First-principles data

MS-PBEl predicts that PtCo2PdNi4 (Pmmm) (remark: doubtful: the cells may be in different spin or electronic states, so their differences needn't come from the stated change) has a magnetic moment of 1.0 μB per atom.

DFT-r2SCAN predicts that CdVF6 (Fm-3m) (spins ferromagnetic) has a magnetic moment of 0.1 μB per atom.

DFT-HSE06 predicts that MnSe (P-3m1) (under biaxial strain of +2% in the (0001) plane, other dimensions fixed) has a magnetic moment of 0.0 μB per atom.

r²SCAN+D3(BJ) predicts that RuCuF6 (P-31c) has a magnetic moment of 0.4 μB per atom.

DFT-PBEsol predicts that Fe$_5$B$_2$Ga (I4/mcm) has a magnetic moment of 1.1 μB per atom.

DFT-PBEsol predicts that LaV2O6 (C2/m) (+3% biaxial strain in the (010) plane, other dimensions held) has a magnetic moment of 0.1 μB per atom.

AM05 gives In$_4$Mn$_4$WCr$_3$Mo$_4$ (P-43m) a magnetic moment of 0.5 μB per atom.

revTPSS predicts that GaAl$_3$Ru$_4$Ti$_4$Nb$_4$ (P-43m) has a magnetic moment of 0.5 μB per atom.

DFT-HSE06 predicts that NiPtCo$_6$ (C2/m) (-2.4% uniaxial strain parallel to [100]) has a magnetic moment of 1.6 μB per atom.

DFT-HSE06 gives Sn$_3$VS$_4$Te$_4$ (P3m1) a magnetic moment of 0.1 μB per atom.

r²SCAN+rVV10 gives Cd$_2$CoC$_{10}$N$_4$O$_8$H$_{14}$Cl$_4$ (P-1) a magnetic moment of 0.1 μB per atom.

DFT-r2SCAN gives NiCo$_5$MoTa (P4/mmm) a magnetic moment of 0.2 μB per atom.

DFT-r2SCAN predicts that Fe$_{13}$Ge$_3$ (Pm-3m) (+3% uniaxial strain parallel to [111]) has a magnetic moment of 2.0 μB per atom.

HSE12s gives FeGaO4 (I41md) (+0.8% biaxial strain in the (001) plane) a magnetic moment of 0.0 μB per atom.

DFT-r2SCAN gives GaMn$_4$V$_3$ (Pmmm) (remark: doubtful) a magnetic moment of 0.5 μB per atom.

DFT-PBEsol gives MoCoFe2 (P4/mmm) a magnetic moment of 0.2 μB per atom.